First-principles data

crystal	symmetry	case	theory	remark	E_f [eV]
As₃La₄Se	P2/c	neutral Vac_As (site 1 of 3), relative to the pure elements, supercell of 32 atoms	PBEsol	-	3.78
Pb₇S₅SeTe	Cm	neutral Vac_S (site 3 of 5), relative to the pure elements, supercell of 42 atoms	optPBE-vdW	doubtful: it includes the strain energy of another functional's geometry	2.36
Cu₅Pt₇	Pmm2	neutral Hᵢ, in the copper-rich limit, using a cell of 36 atoms	LDA	doubtful: it includes the strain energy of another functional's geometry	-0.25
In2AlAsSb2	Pm	neutral Al vacancy (next to 2 As and 2 Sb), 24-atom cell, from the pure elements	r2SCAN+SOC	doubtful: it includes the strain energy of another functional's geometry	2.67
AuFePd₃	C2/c	neutral Vac_Fe, relative to the pure elements, supercell of 30 atoms	PBEsol	-	1.42
Al₆As₃PSb₂	Pm	neutral P_As (site 1 of 3), relative to the pure elements, supercell of 24 atoms	r2SCAN	-	-0.14
CMoNZr	P3	neutral Vac_Mo (6-fold site), relative to the pure elements, supercell of 36 atoms	SevenNet-l3i5 (machine-learned potential)	-	1.00
Mo₆V	R3̄m	neutral Va_V, in the molybdenum-rich limit, using a cell of 28 atoms	r2SCAN	doubtful	3.37
Fe₂Ir₉Rh	P4/mmm	neutral Ir_Fe, relative to the pure elements, supercell of 48 atoms	PBEsol	doubtful: the cell may not be fully relaxed	-0.18
In3Ga5As8	Fmm2	neutral In vacancy (site 1 of 2), 32-atom cell, from the pure elements	SevenNet-l3i5 (machine-learned potential)	-	1.68
Mo2Ru4CuAl	R-3m	neutral Mo vacancy, 32-atom cell, from the pure elements	PET-OMat-S (machine-learned potential)	-	2.61
BiSb₅Se₆Te₃	P1	neutral Vac_Sb (site 1 of 5), relative to the pure elements, supercell of 30 atoms	r2SCAN+D3(BJ)	-	1.70
HfPd14Ag	P4/mmm	neutral Pd vacancy (site 3 of 5), 32-atom cell, from the pure elements	optB86b-vdW	doubtful: it includes the strain energy of another functional's geometry	1.64
LaN₃TaZr	P2₁/m	neutral La_Zr, relative to the pure elements, supercell of 24 atoms	r2SCAN+SOC	doubtful: it includes the strain energy of another functional's geometry	1.96
CuPdScSn	F4̄3m	neutral Pd_Cu, relative to the pure elements, supercell of 32 atoms	PBEsol	-	-0.92
Sc3Pt4In	R-3m	neutral Sc vacancy (14-fold site), 32-atom cell, from the pure elements	r2SCAN	-	3.45
In₇P₅Sb₂	P1	neutral Vac_P (site 4 of 5), relative to the pure elements, supercell of 28 atoms	r2SCAN+rVV10+SOC	doubtful: it includes the strain energy of another functional's geometry	2.72
La2Co4Ge3As	P4mm	neutral As interstitial, 30-atom cell, from the pure elements	r2SCAN+rVV10	doubtful: it includes the strain energy of another functional's geometry	2.51
Ir₇Mo	Fm3̄m	neutral Mo_Ir (next to 12 Ir), in the iridium-rich limit, using a cell of 32 atoms	SCAN	doubtful: it includes the strain energy of another functional's geometry	-0.34
GeSc₄Se₂Te	P2/m	neutral Vac_Sc (next to 2 Ge, 3 Se and 1 Te), relative to the pure elements, supercell of 32 atoms	r2SCAN	-	2.22
Ag₃K₂RbSb₂	R3̄m	neutral Vac_K, relative to the pure elements, supercell of 32 atoms	r2SCAN+D3(BJ)	doubtful: it includes the strain energy of another functional's geometry	2.43
Au₃CuMg	C2/c	neutral Vac_Mg, relative to the pure elements, supercell of 30 atoms	r2SCAN+SOC	doubtful: it includes the strain energy of another functional's geometry	1.91
Ge₂NiZr	P4/nmm	neutral Vac_Zr, relative to the pure elements, supercell of 32 atoms	BLYP	doubtful: it includes the strain energy of another functional's geometry	2.53
Ge₂SiTi₅	Fmmm	neutral Si_Ti (11-fold site), relative to the pure elements, supercell of 32 atoms	HSE06	doubtful: it includes the strain energy of another functional's geometry	1.32
Hf₅N₆Ti	P6̄m2	neutral Vac_Ti, relative to the pure elements, supercell of 48 atoms	PBEsol	doubtful	4.54
B₆ScV₂	P6/mmm	neutral Sc_V, relative to the pure elements, supercell of 27 atoms	LDA	doubtful: it includes the strain energy of another functional's geometry	-0.67
Cs₂F₆GaRb	Fm3̄m	neutral Vac_Rb, relative to the pure elements, supercell of 40 atoms	BEEF-vdW	doubtful: it includes the strain energy of another functional's geometry	5.91
Al₃As₄In₄Sb₃	Cm	neutral Al_As (site 2 of 4), relative to the pure elements, supercell of 42 atoms	PBEsol	doubtful: it relaxed to a cell whose proportions differ from the given one's by over 8%	2.08
GaLaMgPd₂	I4̄m2	neutral Ga_La, relative to the pure elements, supercell of 25 atoms	PBEsol	-	1.83
Nb2Pt3S6Se4	P3m1	neutral Pt-on-S antisite (site 3 of 6), 45-atom cell, from the pure elements	optB88-vdW	doubtful: it includes the strain energy of another functional's geometry	1.12
PdPtRuTa	Pmmm	neutral Vac_Pd, relative to the pure elements, supercell of 32 atoms	BEEF-vdW	doubtful: it includes the strain energy of another functional's geometry	2.03
Pd4CuGaAs	P4/mmm	neutral Ga vacancy, 28-atom cell, from the pure elements	r2SCAN	-	1.95